Calculated properties

formula, case, theory, remark, result
hydrogenated amorphous carbon (a-C:H) with 36% H (modelled as C96H54), "reaction C=C + HBr → C(Br)-CH of one molecule with one C=C bond, at one 1.34 Å bond picked as typical, with the attacked C bonded to 1 H and 2 C, and the double bond's other C to 3 C at angles of 113° and 127° to the bond", r2SCAN+rVV10, this method missed its lab check on reaction energies; the glass is a bond-switching model, product-state energy with the free molecule plus empty glass as the zero of energy (negative = more stable) 0.51 eV
otherwise adsorbate-free GaN(10-10) surface, "reaction H* + H* → H2(g) (recombinative desorption) at two bonded surface atoms (Sc-H and N-H), periodic surface cell, 1.32 nm²", r2SCAN+rVV10, not checked against measurements, "reaction energy to the separated products 0.83 eV; reaction energy ΔE before by-product desorption, products adsorbed 0.55 eV; energy of desorption of the gaseous product 0.28 eV"
La₂Si₂O₇ in the amorphous state, "reaction La-O + CH3OH → La-OCH3 + H-O of one molecule with one La-O bond, one typical site with d(La–O) = 2.74 Å, CN(attacked La) = 7 O, CN(leaving O) = 4 La, ∠La–O–La = 94°, 105° and 133° to this bond", PBE0-D3(BJ) on r2SCAN+rVV10 geometries, the same calculation in r2SCAN+rVV10 missed its lab check on reaction energies; a learned potential made the glass; other bonds change too; the search is unsure in glasses with a metal, product-state energy with the free molecule plus empty glass as the zero of energy (negative = more stable) 0.45 eV
"(10-10) surface of fluorinated wurtzite-type ZnO, 11.9 F atoms/nm²", "ligand transfer F* + TiBr4 → Br* + TiFBr3, which hands Br to a top Zn atom (originally bonded to 4 F and 1 O), 1.34 nm^2 surface supercell", rev-vdW-DF2//r2SCAN+rVV10, "not checked against measurements; the surface is metastable, as it has a lower form", "reaction energy at infinite separation of both reactants and products -0.87 eV; energy of reaction from the isolated reactants to the adsorbed products, without desorption -1.28 eV; ΔE_des of the gaseous product 0.42 eV"